Computed values

We ran DFT-r2SCAN on Ba2Sr4N3H3 (space group C2/m) and found that its mean electron mass is 0.59 m_e.
When a Cd-on-Ag substitution (site 3 of 4) in Pd3Ag7 (space group P-1) (1 in 21) is calculated with DFT-r2SCAN, the density of states within about 0.4 eV of the Fermi level is 0.273 states/eV per atom.
We ran DFT-PBEsol on the (1 0 0) face of Y2IrGe (space group P21/m) (10.7 Å film) and found that its work function is 3.65 eV.
We ran DFT-r2SCAN on a neutral Sc vacancy (site 3 of 4) in Sc4HfTiO10 (space group Cm) (48-atom cell) and found that its calculated widest gap near the Fermi level is 2.418 eV and its calculated gap between filled and empty levels is 0.000 eV.
We ran r2SCAN+D3(BJ)-ATM on a neutral F vacancy in SrZnSbF (space group P4/nmm) (32-atom cell, from the pure elements) and found that its defect formation energy is 6.60 eV.
We ran OFR2 on a Ga-on-Al substitution (site 1 of 2) in InAl2BP4 (space group R3m) (1 in 8) and found that its calculated gap between filled and empty levels is 0.135 eV.
When the (110) surface of Rb2CdZn2O4 (space group C2/m) (13.1 Å film) is calculated with DFT-r2SCAN (remark: doubtful: the reference from which the result counts may be unsound), the surface energy is 0.54 J/m2.
When a Ga-on-Si substitution (site 1 of 3) in Zr2Co12Si7 (space group P-6) (1 in 14) is calculated with DFT-r2SCAN (remark: doubtful: the cells may be in different spin or electronic states, so their differences needn't come from the stated change), the lattice constant a is 8.967 Å, the lattice constant c is 3.607 Å, the mean distance from the doped site to its 3 nearest neighbours is 2.258 Å and the change in volume per atom is 1.389 %.
When Co4PdNi (space group P-6m2) is calculated with DFT-PBEsol, the density of states within about 0.4 eV of the Fermi level is 0.920 states/eV per atom, the spin polarisation near the Fermi level is -59.01 % and the largest spin moment on one atom is 1.762 μB.
When a neutral Te-on-S antisite in a sheet of Hf3S3Se2Te (36-atom cell) is calculated with DFT-PBEsol, the electron affinity is 5.01 eV.
We ran BEEF-vdW on Ti5Nb (space group Amm2) and found that its density of states within about 0.2 eV of the Fermi level is 1.354 states/eV per atom.
We ran DFT-HSE06 on Si substituting for C in HfZr2CN2 (space group I4/mmm) (1 in 5) and found that its density of states within about 0.4 eV of the Fermi level is 0.227 states/eV per atom.
We ran r2SCAN+D3(BJ) on Zn substituting for B in KBH4 (space group P42/nmc) (1 in 8) and found that its net spin moment of the cell is 1 μB and its largest spin moment on one atom is 0.123 μB.
When the (1 1 0) face of Fr2ScAgCl6 (space group Fm-3m) (14.7 Å film) is calculated with DFT-r2SCAN, the surface energy is 0.23 J/m2.
When the (1 0 0) face of Ba2TbNbO6 (space group I4/m) (8.9 Å film) is calculated with DFT-PBEsol, the surface energy is 1.01 J/m2.
When Au substituting for Hf (6-fold site) in Hf3Ge2 (space group P4/mbm) (1 in 18) is calculated with PET-OMat-S (machine-learned potential), the substitution energy is 2.21 eV.